GdTa$_{7}$O$_{19}$ (P$\bar{6}$c2, no. 188) was studied in r2SCAN, where its modulus of rigidity (G) equals 53 GPa and its modulus of elasticity equals 147 GPa. ScC (R-3c) was studied in PBEsol, where its modulus of rigidity (G) equals 79 GPa and its modulus of elasticity equals 200 GPa. titanite-type CaAlSiO$_{4}$F was studied in r2SCAN, where its modulus of rigidity (G) equals 83 GPa and its modulus of elasticity equals 207 GPa. Hf$_{4}$IrPt$_{3}$Sn$_{4}$ (P$\bar{4}$3m, no. 215) was studied in r2SCAN, where its modulus of rigidity (G) equals 60 GPa and its modulus of elasticity equals 160 GPa.